Computed values

| crystal | space group | functional | volume [Å³ per atom] |
|---|---|---|---|
| Li2La3Pb4 | C2/m, no. 12 | DFT (r2SCAN) | 28.5 |